## A15 V3Pd (space group Pm-3n), Sn substituting for V, 1 in 24
PBEsol results
electronic DOS in a window of about ±0.4 eV centered on the Fermi energy: 1.238 states/eV per atom

## Ni1 Pd1 Zn5 (space group P4/mmm)
rVV10 results
electronic DOS in a window of about ±0.4 eV centered on the Fermi energy: 0.353 states/eV per atom

## Ba1 S3 Sc2 (space group P-3m1)
r2SCAN results
electronic DOS in a window of about ±0.4 eV centered on the Fermi energy: 0.451 states/eV per atom

## As3 Ca5 (space group P6<sub>3</sub>/mcm), Na incorporated on the Ca sublattice (Na<sub>Ca</sub>) (14-fold site), 1 in 20
r2SCAN results
electronic DOS in a window of about ±0.4 eV centered on the Fermi energy: 0.225 states/eV per atom

## Pt1 Rh3 (space group I4/mmm)
PBEsol results
remark: doubtful: it relaxed to a cell whose proportions differ from the given one's by over 8%
electronic DOS in a window of about ±0.4 eV centered on the Fermi energy: 1.478 states/eV per atom
arithmetic mean of the Voigt and Reuss shear moduli: 157.1 GPa
Hill-averaged Young's modulus: 400.3 GPa
C11: 455.3 GPa
C12: 214.2 GPa
C13: 215.7 GPa

## La1 N1 Ni1 Si1 (space group P4/nmm), neutral Si on the Ni site (Si<sub>Ni</sub>), 32-atom cell
HSE06 results
electronic DOS in a window of about ±0.4 eV centered on the Fermi energy: 0.258 states/eV per atom

## C1 Nb2 (space group P-3m1), Cd incorporated on the Nb sublattice (Cd<sub>Nb</sub>), 1 in 18
vdW-DF3-opt1 results
electronic DOS in a window of about ±0.4 eV centered on the Fermi energy: 0.482 states/eV per atom

## Zr3Ti3NiSb2 (space group P31m)
HSE06 results
electronic DOS in a window of about ±0.4 eV centered on the Fermi energy: 0.631 states/eV per atom

## ScNiZn4 (space group Pmma), Mn substituting for Sc, 1 in 4
r2SCAN+rVV10 results
electronic DOS in a window of about ±0.4 eV centered on the Fermi energy: 0.437 states/eV per atom
DOS spin polarization near E<sub>F</sub>: -4.70 %
total spin magnetic moment of the cell: 4.025 Bohr magnetons
largest atomic spin magnetic moment: 4.088 Bohr magnetons

## Al1 La2 Pd3 Si4 (space group P-4m2), neutral H interstitial defect (H<sub>i</sub>), 40-atom cell
HSE06 results
electronic DOS in a window of about ±0.4 eV centered on the Fermi energy: 0.258 states/eV per atom

## Ag4 Al7 (space group P1), Li incorporated on the Ag sublattice (Li<sub>Ag</sub>) (site 2 of 4), 1 in 12
HSE06 results
electronic DOS in a window of about ±0.4 eV centered on the Fermi energy: 0.257 states/eV per atom

## In4 Rh1 (space group P2/m), neutral In on the Rh site (In<sub>Rh</sub>), 30-atom cell
r2SCAN results
electronic DOS in a window of about ±0.4 eV centered on the Fermi energy: 0.457 states/eV per atom

## Ta4WTe10 (space group Cm)
rev-vdW-DF2 results
electronic DOS in a window of about ±0.4 eV centered on the Fermi energy: 0.601 states/eV per atom

## Cu2HgSnSe2Te2 (space group C2)
HSE12s results
electronic DOS in a window of about ±0.4 eV centered on the Fermi energy: 0.020 states/eV per atom

## Cr6 P4 Ti1 (space group P-6m2), As incorporated on the P sublattice (As<sub>P</sub>) (6-fold site), 25% As
BEEF-vdW results
electronic DOS in a window of about ±0.4 eV centered on the Fermi energy: 0.984 states/eV per atom
DOS spin polarization near E<sub>F</sub>: 2.62 %
total spin magnetic moment of the cell: 0.335 Bohr magnetons
largest atomic spin magnetic moment: 0.709 Bohr magnetons

## Hf2 Nb1 S8 Zr1 (space group Pm)
rev-vdW-DF2 results
electronic DOS in a window of about ±0.4 eV centered on the Fermi energy: 0.316 states/eV per atom